Simulation summary

r2SCAN+rVV10 gives Cr₂Te₂S(1 0 1) (Pbcn, orthorhombic) a workfunction of 4.94 eV.
r²SCAN gives the (10-10) surface of hexagonal FeGe (P6/mmm) a workfunction of 4.55 eV.
r²SCAN gives CoPd(0 0 1) (Cmcm, orthorhombic) a workfunction of 4.67 eV.
r²SCAN gives Fe₃Co₄(1 1 0) (I4/mmm, tetragonal) a workfunction of 4.92 eV.
r²SCAN predicts that Li₈Fe₇CoAs₈(0 0 1) (P4̄m2, tetragonal) has a workfunction of 2.91 eV.
r2SCAN+rVV10 predicts that ZnSn₂Sb₂(0 1 3) (Imma, orthorhombic) has a workfunction of 4.63 eV.
r2SCAN+rVV10 gives the (21-34) surface of LiGeTe2 (R-3m) a workfunction of 5.04 eV.
r²SCAN predicts that FeRu(101̄2) (P6₃/mmc, hexagonal) has a workfunction of 4.66 eV.